* amorphous SiO2 with 4.1×10¹⁴ OH/cm², reaction O-H* + Hf(MeCp)2Me2 → O-Hf(MeCp)Me2* + MeCpH (Hf(MeCp)2Me2 = dimethylbis(methylcyclopentadienyl)hafnium), 1.45 nm² supercell, gas pressure 10 Pa: transition-state theory on HSE06-D3(BJ)//r2SCAN+rVV10 (remark: r2SCAN+rVV10 missed its lab check on sticking probabilities; one patch of a glass that a learned potential made; the saddle may be that of another motion; the slab has a lower form; with estimated vibrations) base-10 logarithm of the per-site net rate in s⁻¹ at 150 °C, assuming no competing reactions -5.6, base-10 logarithm of the per-site net rate in s⁻¹ at 250 °C, assuming no competing reactions -4.8, base-10 logarithm of the per-site net rate in s⁻¹ at 350 °C, assuming no competing reactions -4.4, base-10 logarithm of the per-site net rate in s⁻¹ at 450 °C, assuming no competing reactions -4.0